crystal & space group & case & functional & net atomic charge from Bader analysis for one N atom 2.9 Å from the center of the defect [e] & net atomic charge from Bader analysis for one N atom 3.0 Å from the center of the defect [e] & net atomic charge from Bader analysis for one N atom 3.1 Å from the center of the defect [e] & 2-atom average of the Si net atomic charge (Bader) at 3.2 Å from the defect center [e] & net atomic charge from Bader analysis for one Si atom 3.3 Å from the center of the defect [e] & net atomic charge from Bader analysis for one N atom 3.3 Å from the center of the defect [e] \\
\hline
beta-Si3N4 & P63/m & interstitial Ir, charge -1 & r²SCAN & -2.31 & -2.31 & -2.31 & 3.07 & 3.08 & -2.32 \\